Computed values

Q: What does harmonic transition-state theory on RPBE//rev-vdW-DF2 give for the reaction HCHO* → HCO* + H* on Ru(0001) precovered with 1.3 dmbd per nm² (1.59 nm² cell, dmbd: 2,3-dimethylbutadiene) (remark: any barrier to entering the layer is left out)?
A: The base-10 logarithm of the reaction probability per incident gas molecule at 300 °C, if not blocked by the layer is -0.3.